InGaZnO4 quenched into the amorphous state at 3 K ps⁻¹, Ga atom (bonded to 4 O at 1.80 to 1.94 Å), pristine structure from quench run 2 by HSE06 on r²SCAN geometries (remark: such values missed their lab check; a learned potential made the glass) -> ⁷¹Ga C_Q 19.5 MHz
PF3/NiSi(111) with mixed Ni/Si termination by r²SCAN+rVV10//rev-vdW-DF2 (remark: the same calculation in rev-vdW-DF2 missed its lab check on binding energies) -> ΔG of adsorption at 200 °C and a pressure of 10 Pa, harmonic adsorbate model 0.12 eV, ΔG of adsorption at 300 °C and a pressure of 10 Pa, harmonic adsorbate model 0.37 eV, ΔG of adsorption at 400 °C and a pressure of 10 Pa, harmonic adsorbate model 0.61 eV